Simulation summary

Calculations on Si_Al in Al1 B1 N1 Sb1 (space group R3m) (1 in every 7 substituted) with PBE yield a DOS within ~0.4 eV of EF of 0.179 states/eV per atom.
Calculations on a 2D form of Hf1 Se1 Te1 (space group P3m1) (number of layers: 1) with PBE+D3(BJ) yield a cleavage energy of 0.46 J/m².
With r2SCAN, we obtain for TaW (space group P2/m) an a-axis lattice constant of 2.814 Å, a unit cell dimension b of 4.565 Å, a cell parameter along the c axis of 10.50 Å, a ρ of 18.02 g/cm^3, a mean nearest-neighbour (NN) spacing of 2.750 Å and a β (conventional cell) of 94.60 degrees.
Calculations on BiSb3Se3Te3 (space group Cm) with PBE+D3(BJ) yield an E_f of -0.24 eV atom⁻¹.
Calculations on the (100) surface of Cu3 Mn2 (space group C2/m) (d_slab = 7.3 Å) with PBE yield a calculated bandgap energy of 0.00 eV.
Calculations on the (001) surface of In2 O6 W1 (space group P4₂/mnm) (d_slab = 19.3 Å) with r2SCAN yield a surface formation energy of 1.39 J/m².
Calculations on Zn2SeS (space group P-4m2) with PBE yield a calculated bandgap energy of 1.48 eV.
Calculations on a sheet of WSTe (space group P-3m1) (5 layers) with PBE (remark: doubtful: the gap is so narrow that the bands may be inverted) yield a hole eff. mass (directional harmonic avg.) of 0.453 m_0.